hydrogen interstitial (H_i) in low-density amorphous InGaZnO<sub>4</sub>, density 5.53 g/cc, charge state -1, present as –OH, cation shell of O: Ga (1.95 Å), Zn (2.19 Å), In (2.39 Å), second O neighbor of H at 2.15 Å by r2SCAN (remark: a learned potential made the glass; this method's wavenumbers just missed their lab check) => O-H stretching vibration wavenumber without anharmonic correction 3629 cm⁻¹, oxygen–hydrogen bond length 0.972 Å, q<sub>Bader</sub>(H) 0.59 e
dissociative ionization of gas-phase AsOBr2 by electron impact to give AsBr2⁺ + O + 2e⁻ by PBE0-D3(BJ)//ωB97X-D3(BJ) (remark: not checked against measurements) => thermochemical threshold at 0 K 11.71 eV
an O vacancy near the interface of amorphous Al2O3 on amorphous InGa3Zn2O8, 6.3 Å into the amorphous InGa3Zn2O8 from interface 1, at a site bonded to 1 Ga + 2 In + 1 Zn by HISS (remark: one site in one model; the glass itself may hold the carrier; a lower structure may be missing; the same calculation in HSE06 missed its lab check) => Fermi level above the amorphous InGa<sub>3</sub>Zn<sub>2</sub>O<sub>8</sub> VBM at which charge states +2 and 0 have equal formation energy 3.78 eV
the reaction CH3CH2CHC* → CH3CHCHC* + H* on Mo(110) by harmonic transition-state theory on r²SCAN+rVV10//rev-vdW-DF2 (remark: the same calculation in rev-vdW-DF2 missed its lab check on barriers) => log10 of the rate constant of the forward reaction in s⁻¹ at 200 °C 11.0, log10 of the rate constant of the forward reaction in s⁻¹ at 300 °C 11.3, log10 of the rate constant of the forward reaction in s⁻¹ at 400 °C 11.6, 300 °C reverse rate constant per site at unit coverages, log10(k/s⁻¹) 5.6